Calculated properties

Task: estimate the DFT-r2SCAN result for a Zn atom (bonded to 3 O and 1 H; to 4 O without the defect; 1.82 Å from the defect) at an O vacancy holding one H (charge +1; as H on metal; the missing O was bonded to 2 In and 2 Zn; nearest metals Zn at 1.9 Å, Zn at 1.9 Å, In at 2.1 Å, In at 2.5 Å and Zn at 3.7 Å) in amorphous indium gallium zinc oxide with an atomic ratio of In:Ga:Zn = 3:1:1 (remark: such values missed their lab check; a learned potential made the glass).
Answer: ⁶⁷Zn quadrupolar coupling constant C_Q 28.9 MHz and ηQ 0.18

Task: estimate the RPBE result for an adsorbed Ta monomer on compressively strained Co(0001) (1.5%, biaxial).
Answer: distance to the closest Co atom at the transition state for the easiest surface hop 2.23 angstrom, perpendicular height at the transition state for the most favourable hop, referenced to the clean surface's highest atom 1.75 angstrom, Bader charge at the saddle point of the lowest-barrier hop 0.68 e and unsigned Hirshfeld spin moment of the adatom in the transition state for the easiest hop 0.82 Bohr magnetons

Task: estimate the r2SCAN+rVV10 result for a shorted capacitor of tetragonal (P4mm) PbZr0.5Ti0.5O3 (001) between Rh(001) electrodes (16 cation planes thick, ending in (Zr,Ti)O2 below and PbO above, ordered alloy, fcc Rh strained to fit the film, single domain, polarized away from the top interface) (remark: not checked against measurements; the electrode is strained by up to 6.0%; an interface reacted).
Answer: ratio of the out-of-plane polarization in the middle of the film to that of the bulk 97 %

Task: estimate the DFT-r2SCAN result for the Si(Hf)–B(Si) pair in HfSiO4 in I41/amd (charge state -1) (remark: such values missed their lab check; the frozen core may make Si's shifts 10 to 20% too large).
Answer: initial-state Si 2p BE shift vs. pristine bulk (one atom, 1.2 Å from defect center) 1.82 eV, ΔEB(Si 2p) relative to the perfect crystal (initial state, mean of 2 atoms 3.1 Å from the defect centre) 0.03 eV and initial-state Si 2p BE shift vs. pristine bulk (one atom, 5.0 Å from defect center) -0.85 eV

Task: estimate the DFT-HSE06 result for As on P's site in GaAl3P4 in P-43m (an ordered alloy).
Answer: single stable charge state of the dopant 0.00 e

Q: What does HSE06 ΔSCF on r2SCAN+rVV10 geometries give for a surface P atom (bonded to 3 In, and to Mo of the adsorbate; 0.3 Å below the adsorbate-free surface's top heavy atom) beside intact adsorbed MoF6 on pristine InP (110) facet (adsorption density 0.68 nm⁻²) (remark: its lab check passed, but had no case like this)?
A: The P 2p3/2 binding energy (referenced to the vacuum level of the adsorbate-free surface, calibrated to one measured line) is 133.80 eV and the binding energy offset of the phosphorus 2p3/2 photoemission peak from the substrate's own peak is 0.46 eV.

Q: What does r2SCAN on HSE06 geometries give for the Mg(Ga)–Fe(Ga) pair in β-Ga2O3 (charge 0, spin 2, on the Ga site with 6 O at a mean 2.00 Å and the Ga site with 6 O at a mean 2.00 Å, about C1 symmetry, nucleus: Fe with 6 O at 1.79 to 2.10 Å, part of the defect and with the most spin) (remark: transition-metal guests' couplings missed their lab check; the orbital term is left out, and may be large)?
A: The ⁵⁷Fe isotropic HFC constant is -14.0 MHz and the anisotropic ⁵⁷Fe hyperfine coupling constant b (A∥ = a + 2b) is 3.38 MHz.

Q: What does DFT-r2SCAN give for cleavage along a (0001) plane doped with Ni at Ru sites in Ru in P63/mmc (Ni in the uncleaved crystal, Ni areal density 3.95 nm⁻², i.e. 1 per 4 primitive 2D cells, uncharged cell, interlayer spacing 2.13 Å at the cut)?
A: The partial charge on nickel from Bader analysis is 0.02 e, the minimum Ni-Ru distance is 2.618 angstrom and the sheet-normal dilatation is -0.10 angstrom.

Task: estimate the PBEsol ΔSCF on r2SCAN+rVV10 geometries result for a surface O atom (bonded to H and Zr, and to Hf of the adsorbate; 0.4 Å above the adsorbate-free surface's top heavy atom) beside intact adsorbed HfCp(NMe2)3 on hydroxylated monoclinic ZrO2(-111), with 4.5 bridging OH per nm² (coverage 0.75 per nm²) (remark: its lab check passed, but had no case like this; partly dissociated, with a bond stretched by over 18%; at best metastable, as a reacted form is lower; a bond of the surface opens).
Answer: O 1s binding energy (referenced to the vacuum level of the adsorbate-free surface, calibrated to one measured line) 536.03 eV and binding energy offset of the oxygen 1s photoemission peak from the substrate's own peak 1.20 eV

Q: What does DFT-r2SCAN give for an O atom (bonded to 2 Ga and 1 Zn at 1.83 to 2.01 Å) in amorphous Ga-Zn-O with Ga:Zn = 5:1 (defect-free, melt-quenched sample 3) (remark: such values missed their lab check; a learned potential made the glass)?
A: The ¹⁷O QCC (C_Q) is 4.51 MHz and the ηQ is 0.81.

Task: estimate the PBEsol on r2SCAN+rVV10 geometries result for the VN/o-ZrO2/VN stack in short circuit ((001)-oriented Pca2_1 film, N-terminated (111) electrodes) (8 cation layers, rock-salt VN strained to match the film, abrupt interfaces, single domain, polarization referenced to cubic fluorite) (remark: the same calculation in r2SCAN+rVV10 missed its lab check; the electrode is strained by up to 5.0%; an electrode reconstructed; includes any change in the interface's bonding).
Answer: n-type Schottky barrier for P away from the electrode relative to P toward it -0.83 eV

Task: estimate the HSE06-D3(BJ)//r2SCAN+rVV10 with a ωB97M-V cluster correction result for the etch step (*O)3SiF + H2O(g) → (*O)2SiF(OH) + *OH (H2O breaking the Si-O back bond; biaxially strained by +4%) on α-cristobalite SiO2(101) surface with 4.9 single silanols/nm² (in-plane cell area of 1.76 nm²) (remark: r2SCAN+rVV10 missed its lab check on barriers; a higher saddle may lie on the way; the reference surface relaxed to a lower form).
Answer: forward barrier from the adsorbed state 1.68 eV, ΔE‡ measured from the separated reactants 1.00 eV and reverse activation energy 0.89 eV

Task: estimate the rev-vdW-DF2 result for the solid phase of BiF5 (chain structure, space group I4/m, 1 formula unit per primitive cell) (remark: the crystal's bond lengths may be wrong, to judge by measurements).
Answer: volumetric mass density 5.462 g cm⁻³, lattice constant a 6.533 Å, lattice constant c 4.331 Å and lowest Γ-point optical phonon wavenumber 102 cm^-1

Task: estimate the RPBE//rev-vdW-DF2 result for the reaction Rh(EtCp)(CO)2* → Rh(CO)2* + (EtCp)* on Rh(111) precovered with 1.3 (EtCp) per nm² (A = 1.57 nm²) (remark: only an estimate, as no saddle converged; the clean surface's value is doubtful).
Answer: ETS(covered) − ETS(clean), both relative to the gas phase 1.13 eV

Q: What does DFT-r2SCAN give for the point defect Zn(Ti) in cubic TiSrO3 in Pm-3m?
A: The shortest Zn–O separation, defect charge 0 is 1.99 angstrom and the magnitude of the Zn displacement from its lattice site for defect charge 0 is 0.07 angstrom.

Q: What does r2SCAN+rVV10 give for tetragonal (P42/nmc) HfO2 with Sc on 6.25% of the cation sites and compensating vacancies on 1.56% of the O sites (clamped to the polar phase's (111) plane at -1% biaxial strain, in its own lowest orientation, one quasi-random Hf30Sc2O63 cell) (remark: the tetragonal cell is distorted, and is tetragonal only on average)?
A: The half the trace of the in-plane stress tensor (tensile positive) is 0.7 GPa.